Simulation summary

Compound & Symmetry & System & Theory & Remark & Result \\
\hline
dicobalt boride & I4/mcm & C-on-B substitution (C_B), C doping level: 12.5% & DFT-PBEsol & - & density of states N(E) averaged over approximately E_F ± 0.4 eV 1.049 states/eV per atom; spin polarization near the Fermi level -50.20 %; total magnetization of the cell 15.95 μB; highest spin moment of any atom 1.073 μB \\
In2AlP3 & Imm2 & - & PET-OMAD-S (machine-learned potential) & - & volume per atom 23.6 Å^3/atom \\
NaLiTiCoO4 & Cm & - & DFT-PBEsol & doubtful: it includes the strain energy of another functional's geometry & mixing enthalpy with respect to C2/m NaLiCo2O4 and C2/m NaLiTi2O4 -54.15 meV/atom \\
Pb2LaNbS5O & Pmm2 & - & MACE-MPA-0 (machine-learned potential) & - & frequency of the highest optical mode at Γ in the computed cell 363.8 cm-1 \\
InGaSb2 & P3m1 & Pb-on-Ga substitution (Pb_Ga) (site 1 of 3), Pb doping level: 16.7% & PBE+D3(BJ) & doubtful & total magnetization of the cell 0.244 μB; highest spin moment of any atom 0.105 μB \\
TaNbC & P3m1 & (11-20) slab, t_film = 7.8 Å & DFT-PBE & - & E_surf 3.23 J m⁻² \\
B2NP & R3m & (11-20) slab, t_film = 10.1 Å & DFT-PBEsol & - & E_surf 0.59 J m⁻² \\
InNbSe2Te2 & P2/m & I-on-Te substitution (I_Te), I doping level: 12.5% & DFT (LDA) & - & density of states N(E) averaged over approximately E_F ± 0.4 eV 0.425 states/eV per atom \\
In4Te2SeS & Pm & - & HSE06@PBE & - & theoretical electronic band gap 0.40 eV \\
Cd2ZnS3 & P3m1 & (11-20) surface, 6.1 Å film & DFT-PBE & - & electron affinity χ 4.05 eV \\
Al2PAs & Pmn21 & neutral interstitial H (H_i), 32-atom supercell, referenced to the pure elements & DFT-PBEsol & - & formation energy E_f 1.88 eV \\
BiSbS3 & P21/m & two-dimensional (2D) nanosheet, number of layers: 1 & DFT (r2SCAN) & - & theoretical lowest direct bandgap 1.510 eV \\
ScAl3N4 & Pm-3m & O-on-N substitution (O_N) (next to 6 Al), O doping level: 25% & DFT-PBE & - & a-axis length 4.282 Å; mean dopant-site bond length (CN = 6) 2.141 Å; per-atom volume change ΔV/V_0 4.537 % \\
AlB2N3 & Cc & (010) surface, 12.1 Å film & DFT-PBEsol & - & electron affinity χ 2.90 eV \\
half-Heusler LiZnAs & F-43m & - & BLYP & - & volume per atom 18.8 Å^3/atom \\
GeSb2SeTe3 & R3m & - & rVV10 & doubtful: the gap is so narrow that the bands may be inverted & hole effective mass (harmonic mean over directions) 0.275 m₀ \\